First-principles data

Formula & Symmetry & Case & Functional & Remark & Defect donor level below the conduction band edge [eV] & Deepest defect level measured from the nearest band edge [eV] \\
\hline
Sr2Al2O5 & Ima2 & Bi on Al's site & r²SCAN, against HSE06's band edges & - & 3.36 & 1.21 \\
MgHg₂S₃ & #44 & Tl_Mg center & a hydrogen-like model (on r²SCAN+rVV10's band mass) & a hydrogen-like estimate & 0.01 & 0.01 \\
SrCaMgP₂ & #36 & Liᵢ center & a hydrogen-like model (on r²SCAN+rVV10's band mass) & a hydrogen-like estimate & 0.02 & 0.02 \\
GaAlAsP & #160 & Liᵢ center & a hydrogen-like model (on r²SCAN's band mass) & a hydrogen-like estimate & 0.02 & 0.02 \\